First-principles data

SnMgY2N (P4/mmm) was studied in r2SCAN, where its ρλ product along the least favorable axis equals 19.6 ×10⁻¹⁶ Ω m². Al3Ti5Zr (P63/mcm) was studied in r2SCAN, where its ρλ product along the least favorable axis equals 31.8 ×10⁻¹⁶ Ω m². Within r2SCAN, Ga4Au3Ba (P4/mmm) is found to have a ρλ product along the least favorable axis of 32.9 ×10⁻¹⁶ Ω m². Within r2SCAN, RuNb5Ta4 (P4/mmm) is found to have a ρλ product along the least favorable axis of 15.4 ×10⁻¹⁶ Ω m². Within r²SCAN+rVV10, RhPd3Te8 (C2/m) is found to have a ρλ product along the least favorable axis of 32.3 ×10⁻¹⁶ Ω m². SrCa2P (R-3m) was studied in r²SCAN+rVV10, where its ρλ product along the least favorable axis equals 78.5 ×10⁻¹⁶ Ω m² and its current spin polarisation P equals -13 %. In2Au4Si (P21/m) was studied in r2SCAN, where its ρλ product along the least favorable axis equals 18.3 ×10⁻¹⁶ Ω m². RuLa5 (C2/m) was studied in r2SCAN, where its ρλ product along the least favorable axis equals 44.9 ×10⁻¹⁶ Ω m². Within r²SCAN+rVV10, AuRhBa4 (C2/c) is found to have a ρλ product along the least favorable axis of 70.6 ×10⁻¹⁶ Ω m² and a current spin polarisation P of 5 %. AlCo2Sc3 (P4/mmm) was studied in r2SCAN, where its ρλ product along the least favorable axis equals 297 ×10⁻¹⁶ Ω m². Within r2SCAN, AuPtMg4 (R-3m) is found to have a ρλ product along the least favorable axis of 14.3 ×10⁻¹⁶ Ω m². AlCu4Lu (Cmmm) was studied in r2SCAN, where its ρλ product along the least favorable axis equals 10.8 ×10⁻¹⁶ Ω m². ScLaSi3 (Cmcm) was studied in r2SCAN, where its ρλ product along the least favorable axis equals 33.4 ×10⁻¹⁶ Ω m². Ti5Si3N (P63/mcm) was studied in r2SCAN, where its ρλ product along the least favorable axis equals 27.6 ×10⁻¹⁶ Ω m². Within r²SCAN+rVV10, Y8SiBi3Te4 (R-3m) is found to have a ρλ product along the least favorable axis of 23.4 ×10⁻¹⁶ Ω m². Within r2SCAN, InTi4C2Sb (P-6m2) is found to have a ρλ product along the least favorable axis of 66.4 ×10⁻¹⁶ Ω m². Within r2SCAN, Zn2Rh5Cr (I4/mmm) is found to have a ρλ product along the least favorable axis of 13.0 ×10⁻¹⁶ Ω m² and a current spin polarisation P of 30 %. Within r2SCAN, CuPdIrMg3Y3 (P-6) is found to have a ρλ product along the least favorable axis of 30.8 ×10⁻¹⁶ Ω m². Within r2SCAN, ScNiGa3 (Pnma) is found to have a ρλ product along the least favorable axis of 39.7 ×10⁻¹⁶ Ω m². Y3Se2S (P-3m1) was studied in r2SCAN, where its ρλ product along the least favorable axis equals 12.9 ×10⁻¹⁶ Ω m². Within r2SCAN, Ir9NiW2 (P4/mmm) is found to have a ρλ product along the least favorable axis of 19.9 ×10⁻¹⁶ Ω m². Within r²SCAN+rVV10, PdBaAs (P63/mmc) is found to have a ρλ product along the least favorable axis of 111 ×10⁻¹⁶ Ω m². Ca6As2ON (P4/mmm) was studied in r2SCAN, where its ρλ product along the least favorable axis equals 44.4 ×10⁻¹⁶ Ω m². NiCe3SiS7 (P63) was studied in r2SCAN, where its ρλ product along the least favorable axis equals 615 ×10⁻¹⁶ Ω m² and its current spin polarisation P equals 100 %.